DFT results

PBE+U run on V4Al6O15 (P1) finished: net moment = 0.0 μB per atom
r2SCAN meta-GGA run on Li2VF6 (P42/mnm) finished: net moment = 0.1 μB per atom